## a-SiO2 with CH3 bonded to surface Si at 4.1 groups/nm², C atom (in a molecule with no bond to the surface; bonded to H and 2 C; one of 5 alike) of intact adsorbed PhSH, adsorbed at a surface density of 0.69 × 10¹⁴ per cm²
r2SCAN on r2SCAN+rVV10 geometries results
remark: one small patch, and a learned potential made the glass
Q_Bader of C (ground state): 0.06 e
Bader charge on core-ionised C, counting the hole's positive charge: -1.23 e
extra electrons in the adsorbate's Bader volumes with the core hole relative to the ground state (overestimate of charge transfer): 0.06
initial-state ΔBE(C 1s) range across like atoms (max − min): 0.27 eV